Calculated properties

SrMg<sub>2</sub>N<sub>2</sub> (P-3m1, #164), p-type carriers by r2SCAN + SOC → thermoelectric power (TEP) at 900 K with doping of 1e+18 per cubic centimetre 844 uV/K, thermoelectric power (TEP) at 900 K with doping of 1e+19 per cubic centimetre 646 uV/K, thermoelectric power (TEP) at 900 K with doping of 1e+20 per cubic centimetre 448 uV/K, thermoelectric power (TEP) at 900 K with doping of 1e+21 per cubic centimetre 256 uV/K
NbSe<sub>2</sub>Br<sub>2</sub> (C2/m, #12) by r2SCAN + SOC (remark: The undoped crystal's own electrons and holes change the coefficient by 10 μV/K or more up to 10¹⁹ per cm³ at 900 K, and the second set's often at heavier doping and lower temperature too. Those values, of which some even have their sign reversed, hang on the gap, and on giving electrons and holes the same relaxation time. r2SCAN usually makes a gap too narrow. HSE06 gives these bands a gap of 1.73 eV) → intrinsic carrier density at 600 K 1.9e+16 cm^-3, intrinsic carrier density at 900 K 1e+18 cm^-3
Ni5O8 (R-3m), at 300 K by r2SCAN+U → median speed of heat-carrying phonons along the lowest-κ direction 2.6 km s⁻¹, τ<sub>median</sub> of heat carriers along the axis of smallest κ 39 ps
2H-MoSe<sub>2</sub> (P6<sub>3</sub>/mmc, #194) by r2SCAN+rVV10 and r2SCAN → electron Fröhlich parameter α<sub>e</sub> 0.026, polaronic binding energy of a conduction electron 0.94 meV, polaron-renormalized electron effective mass 0.59 m₀, hole Fröhlich parameter α<sub>h</sub> 0.032, binding energy of the hole polaron 1.2 meV, polaron-renormalized hole effective mass 0.93 m₀
rhombohedral CsPbF<sub>3</sub>, electrons in the conduction band by r2SCAN + SOC → thermoelectric power (TEP) at room temperature with doping of 1e+18 per cubic centimetre -471 uV/K, thermoelectric power (TEP) at room temperature with doping of 1e+19 per cubic centimetre -274 uV/K, thermoelectric power (TEP) at room temperature with doping of 1e+20 per cubic centimetre -92 uV/K, thermoelectric power (TEP) at room temperature with doping of 1e+21 per cubic centimetre -21 uV/K
YMg<sub>2</sub>Pd<sub>5</sub> (I4/mmm, #139) by r2SCAN → plasma frequency 4.5 eV, ⟨v_F²⟩^(1/2) 0.67 ×10⁶ m/s, ω<sub>log</sub> 14 meV, root-mean-square phonon energy ħω_2 weighted by electron–phonon coupling 18 meV, λ⟨ω²⟩ 45 meV², median phonon energy weighted by α²F(ω)/ω 14 meV
B<sub>4</sub>C (Cm, #8) by r2SCAN (remark: signs depend on the cell's orientation) → r11 Pockels coefficient 0.21 pm/V, r42 Pockels coefficient 0.16 pm/V, r23 Pockels coefficient 0.13 pm/V, r13 Pockels coefficient -0.08 pm/V, r33 Pockels coefficient 0.08 pm/V, r62 Pockels coefficient -0.07 pm/V
Ti3P-type Ta<sub>3</sub>Si, 600 K by r2SCAN → third-order anharmonic force in classically sampled thermal configurations as a percent of the harmonic force 15, four-phonon scattering as a percentage of all scattering of heat-carrying phonons 10, percentage contribution of tunneling to thermal conductivity 3